Simulation summary

optB88-vdW run on NiTi3N [Cmcm, #63], lattice parameters set to Zr3NiN values finished: mean density of states in a window of roughly ±0.2 eV centred on EF = 0.919 states/eV per atom
TPSS run on hexagonal hafnium diboride, -1.5% [11-20] uniaxial strain finished: mean density of states in a window of roughly ±0.2 eV centred on EF = 0.092 states/eV per atom, energy difference ΔE with respect to the unstrained lattice = 4.163 meV/atom, axial stress under uniaxial loading (tensile positive) = -9.101 GPa
HSE06 run on In2Mg6C [P4/mmm, #123] (remark: doubtful: the average over energy may be far from the value at the Fermi level itself, and can even change the other way) finished: mean density of states in a window of roughly ±0.2 eV centred on EF = 0.305 states/eV per atom
HSE06 run on Sn7C [P-43m, #215], +1.5% shear deformation between [001] and [110] finished: mean density of states in a window of roughly ±0.2 eV centred on EF = 0.176 states/eV per atom, energy difference ΔE with respect to the unstrained lattice = 0.653 meV/atom, shear stress = 0.494 GPa